First-principles data

* Fe5Co2 in P-1: DFT-r2SCAN bulk modulus 196 GPa